First-principles data

According to DFT-r2SCAN, Fe6Ga (C2/m, No. 12) has a bulk modulus K of 163 GPa.
According to DFT-r2SCAN, a dilute solid solution of phosphorus in ordered TiGe0.5Si0.5 (P2_1/m, No. 11) has a solution enthalpy ΔH_sol of phosphorus of -0.78 eV, an enthalpy of dissolution per P atom at saturation of 0.52 eV and a ΔV per P atom of -2.2 Å3.
According to r2SCAN+rVV10, NaBiF6 (R-3, No. 148) has an elastic shear modulus of 11 GPa and a Young's modulus of 29 GPa.
At the DFT-HSE06 level, CdMnSnO4 (P4122) shows a magnetization M of 0.00 Bohr magnetons per atom.
According to DFT-r2SCAN, a dilute solid solution of bismuth in Sc3Hf5N8 (R-3m, No. 166) has a solution enthalpy ΔH_sol of bismuth of 5.71 eV, an enthalpy of dissolution per Bi atom at saturation of 5.71 eV and a ΔV per Bi atom of 10.3 Å3.
According to an optimally tuned hybrid with spin-orbit coupling, Lu2UO6 (Immm, No. 71) has a theoretical band gap of 2.94 eV.
According to DFT-r2SCAN, VNiAl (P4mm, No. 99) has a formation energy per atom of -0.38 eV/atom.
At the the study of adsorption in HSE06 (starting from r2SCAN's structures) level, the (001) surface of tetragonal Mo2B (I4/mcm) shows an E_ads(H) from HSE06 of -1.077 eV.
At the DFT-r2SCAN level, Nb5S8(0001) surface (P6_3/mmc, No. 194) shows a surface formation energy of 0.90 J m-2.
According to DFT-r2SCAN, Y3Au4Ga7 (Immm, No. 71) has a magnetization M of 0.00 Bohr magnetons per atom.
At the r2SCAN+rVV10 level, Ag2HgSnTe2Se2 (P1, No. 1) shows a bulk modulus K of 35 GPa.
According to learned potential, on a structure that it relaxed and DFT didn't, the (001) surface of CaAgZn (C2/m) has an OH adsorption energy from a machine learning potential (structure relaxed with that potential, not DFT) of -1.54 eV.
At the DFT-r2SCAN level, Ca32Ti7WN32(1-10) surface (P1, No. 1) (remark: may be polar) shows a surface formation energy of 0.92 J m-2.
At the DFT-r2SCAN level, Ag3SbS3 (P2_12_12_1, No. 19) shows a bulk modulus K of 30 GPa.
According to DFT-r2SCAN, TiNiSi-type LaPtSn(101) surface (Pnma, No. 62) has a r²SCAN adsorption energy E_ads of molecularly adsorbed H2O of -0.96 eV.
According to DFT-r2SCAN, Sc2HfN (Immm, No. 71) has a magnetization M of 0.00 Bohr magnetons per atom.
According to DFT-PBEsol, Sc3SiN2 (P6_3/mmc, No. 194) has a bulk modulus K of 154 GPa.
According to DFT-r2SCAN, NbW2MoB4 (Amm2, No. 38) has a formation energy per atom of -0.54 eV/atom.
At the r2SCAN+rVV10 level, Hg3BeSe4(110) surface (I-42m, No. 121) shows a surface formation energy of 0.38 J m-2.
At the DFT-r2SCAN level, Sc2Ge2O7(001) surface (P2_1/c, No. 14) shows a surface formation energy of 0.82 J m-2.
According to DFT-r2SCAN, TaW7 (P4/mmm, No. 123) has an elongation of the equilibrium crystal habit of 1.01, a particle flatness (Wulff model) of 1, an average surface energy of the equilibrium crystal shape of 3.62 J m-2, a nanoparticle formation energy (size 5 nm) of 0.400 eV/atom and a Wadell sphericity of the Wulff polyhedron of 0.96.
At the optB88-vdW level, alpha-GaGeTe shows a volumetric mass density of 5.19 g/cm³, a ΔE vs. competing phases of 1 meV per atom and a DOS(E_F) of 0.01 per eV per atom. When it is measured, the density is 5.3 g/cm³ (rhombohedral, directly measured, below X-ray density).
According to r2SCAN+U, a V(Ni)[0] center in Mg3Ni3MnO8 (C2/m, No. 12) (Ni-rich) has an E_form of 3.86 eV.
According to DFT-r2SCAN, Sb2O3 (Fd-3m, No. 227) (no spin) has a volumetric mass density of 5.37 g/cm³ and an atomization energy per atom of 4.13 eV/atom. When Sb2O3 (phase not stated) is measured, the cohesive energy is 4.14 eV per atom (heats of formation). When Sb2O3 (senarmontite, Fd-3m) is measured, the density is 5.58 g/cm³.